Computed values

Q: What does HSE give for Li_{Ga}-Li_{Ga} in β-gallium oxide (space group No. 12) (ground-state configuration in each charge state) (remark: the supercell may bias an open shell's anisotropy; not checked against measurements)?
A: The change in formation energy at a hydrostatic volume change of -1.5% (charge -1, Fermi level at the valence band top) is 106 meV, the change in formation energy at a hydrostatic volume change of +1.5% (charge -1, Fermi level at the valence band top) is -118 meV, the change in formation energy at -2% biaxial strain in the (001) plane (charge -1, Fermi level at the valence band top) is 422 meV, the change in formation energy at +2% biaxial strain in the (001) plane (charge -1, Fermi level at the valence band top) is -599 meV, the change in formation energy at -1% strain under uniaxial stress along [100] (charge -1, Fermi level at the valence band top) is 155 meV and the change in formation energy at +1% strain under uniaxial stress along [100] (charge -1, Fermi level at the valence band top) is -154 meV.

Task: estimate the HSE result for interstitial P in cubic BAs (space group F-43m) (remark: a lower state may be missing; a charge may not be stable; this method missed its lab check).
Answer: transition level above valence band (+1/0) 0.69 eV and transition level below conduction band (+1/0) 1.14 eV

Q: What does r²SCAN+rVV10 give for Ti(OtBu)4 adsorbed on hydroxylated α-Al2O3(0001), with 15.3 bridging OH per nm² (adsorbed without dissociation, 0.73/nm²) (remark: not checked against measurements)?
A: The adsorption energy (negative if bound) is -1.09 eV.

Q: What does PBEsol ΔSCF on r²SCAN+rVV10 geometries give for a C atom (bonded to 3 H and C; one of 4 alike) of intact adsorbed Si(OEt)4 on bare (110) face of NiAl (adsorption density 1.08 nm⁻²) (remark: its lab check passed, but had no case like this; partly dissociated, with a bond stretched by over 18%; the hole is probably overscreened in this small cell)?
A: The core-level C 1s binding energy (from the Fermi level, calibrated to one measured line) is 285.01 eV.

Task: estimate the r²SCAN + harmonic transition-state theory result for a Si-centred dangling bond with O₂Si back-bonds near the interface of SiO2 grown on Si(111) (1.4 Å into the amorphous SiO2 from interface 1, total charge 0, reaction: Si• + H2 → Si-H + H) (remark: one path at one site in one model; the released atom ends up bonded, not free; an end point may not be fully relaxed; more than one step, with one saddle converged; only H's modes are counted; no tunnelling; the same calculation in HSE06 missed its lab check).
Answer: kinetic isotope effect on the forward rate, hydrogen over deuterium (at 125 °C) 4.1 and kinetic isotope effect on the forward rate, hydrogen over deuterium (at 400 °C) 2.8

Q: What does r²SCAN give for a Ga atom (bonded to 4 O; 3.63 Å from the defect) at an O vacancy holding one H (charge -1; as H on metal; the missing O was bonded to 2 Ga and 1 Zn; nearest metals Ga at 1.4 Å, Zn at 1.5 Å, Ga at 2.1 Å, Zn at 3.1 Å and Ga at 3.3 Å) in amorphous gallium-zinc oxide (2:1 Ga:Zn) (remark: not checked against measurements; a learned potential made the glass; metals trap two of the electrons, and in HSE06 such forms are almost never as stable as charge +1; without the cell's charged background, about 0.2 eV higher per unit of positive charge; with the core hole its sign may differ)?
A: The initial-state Ga 1s binding-energy shift (relative to its element's mean in the defect-free film) is -0.45 eV and the initial-state Ga 1s binding-energy shift (relative to the same atom without the defect) is 0.00 eV.

Task: estimate the PBEsol ΔSCF on r²SCAN geometries result for B_{Si}-Zr_{Si} in alpha-quartz silica (charge -1, atom: B with 4 O at 1.46 to 1.49 Å, part of the defect) (remark: such values missed their lab check, which had only other elements).
Answer: core-level B 1s binding-energy shift (relative to B on Si's site at charge -1) -0.35 eV

Q: What does one-shot HSE06 on r²SCAN+rVV10 orbitals and geometries give for a freestanding rutile-type TiO2 (P42/mnm) nanosheet with (110) faces and a thickness of 4 cation layers (2×1 surface unit cell, area 38 Å², H2O adsorbed on both sides, 4 on each) (remark: not checked against measurements; some molecules are loosely bound and turn easily; sensitive to the arrangement of H; the k-mesh can miss a band edge)?
A: The ionisation energy (mean of both faces) is 7.28 eV.

Task: estimate the RPBE//rev-vdW-DF2 result for the reaction Ru(Me-amd)2(CO)2* → Ru(Me-amd)(CO)2* + Me-amd* on Ru/Si-terminated CsCl-type RuSi(110) (Me-amd: N,N'-dimethylacetamidinate) (remark: DFT didn't follow the whole path).
Answer: energy of the transition state relative to the gas-phase reactant 1.72 eV

Q: What does DD-PBE0 give for nitrogen substituting for oxygen in amorphous InGaZnO4 with a low density of 4.75 g/cm³ (O site with initial bond lengths O–Ga 1.84 and 2.02 Å, O–In 2.25 Å, O–Zn 2.35 Å, Fermi level at the CBM, chemical potentials from ½N2 and ½O2) (remark: a learned potential made the glass; not checked against measurements, and a related check on crystals missed; one site in one model)?
A: The formation energy (charge +1) is 6.23 eV and the formation energy (charge -1) is 3.19 eV.

Q: What does LAK on r²SCAN geometries give for an O atom (bonded to 1 In, 2 Ga and 1 Zn; 3.75 Å from the defect) at interstitial H (charge -1; as H on metal; nearest metals Zn at 1.6 Å, Ga at 2.6 Å, Ga at 2.7 Å, Ga at 3.1 Å and Ga at 3.1 Å) in amorphous In-Ga-Zn oxide (In:Ga:Zn = 2:3:1) (remark: such values missed their lab check; a learned potential made the glass; usually not the lowest form at this charge; the sign means little, as η is near 1)?
A: The quadrupole coupling C_Q of ¹⁷O is -3.14 MHz.

Q: What does DD-PBE0 give for a substitutional chlorine impurity (Cl_O) in amorphous In-Ga-Zn-O of composition In:Ga:Zn = 1:1:4 (O site, host d(O–Zn) = 1.94, 1.99, 2.01, 2.02 Å, EF = E_CBM, μ = ½E(Cl2) and ½E(O2)) (remark: a learned potential made the glass; not checked against measurements; one site in one model; may include the glass's own relaxation)?
A: The formation energy (charge +1) is 1.15 eV and the formation energy (charge -1) is 2.20 eV.

Q: What does harmonic transition-state theory on rev-vdW-DF2 give for the reaction MoF2* + H* → MoF* + HF* on Mo/N-terminated β-Mo2N(001) (remark: this method missed its lab check on barriers)?
A: The log10 of the forward rate constant in s⁻¹ (200 °C, per site at unit coverages) is -5.2, the log10 of the forward rate constant in s⁻¹ (300 °C, per site at unit coverages) is -1.7, the log10 of the forward rate constant in s⁻¹ (400 °C, per site at unit coverages) is 0.7 and the log10 of the backward rate constant in s⁻¹ (300 °C, per site at unit coverages) is 11.8.

Task: estimate the r²SCAN ΔSCF on r²SCAN+rVV10 geometries result for a Si atom (in SiH3; bonded to 3 H, and to O of the surface) of reacted Si2H6 (split into SiH3 (on O) and SiH3 (on Hf)) on pristine monoclinic HfO2(-111) (adsorption density 0.76 nm⁻²) (remark: not checked against measurements; other products may be lower).
Answer: core-level Si 2p3/2 binding-energy shift (relative to Si bonded to 3 H and Si in gaseous Si2H6) 0.36 eV, initial-state part of the Si 2p3/2 shift (relative to Si bonded to 3 H and Si in gaseous Si2H6) 1.31 eV and final-state (screening) part of the Si 2p3/2 shift (relative to Si bonded to 3 H and Si in gaseous Si2H6) -0.95 eV

Q: What does optB88-vdW//rev-vdW-DF2 give for the platinum iodide Pt3I8 (space group No. 92) (remark: not checked against measurements)?
A: The formation energy (from solid Pt and I₂ gas) is -0.47 eV/atom.

Task: estimate the RPBE result for an ordered alloy with Sn on 1 of 16 Si sites in Si (space group Fd-3m) (neutral Si15Sn cell of symmetry F-43m).
Answer: mean lattice constant a (of the host's cell) 5.573 Å